DFT results

formula  space group  case  method  remark  hole eff. mass (directional harmonic avg.) [mₑ]
TiSiO4  Ima2  at 3 GPa  r²SCAN  doubtful  1.865